DFT results

When TaNbN2 (Pmm2) (2 + 2 superlattice) is calculated with DFT-PBE, the electron effective mass m* is 0.48 m_e.